According to MS2, rock salt aluminum arsenide has a density of states within about 0.2 eV of the Fermi level of 0.380 states/eV per atom and a mean Fermi velocity of 7.201 10⁵ m/s.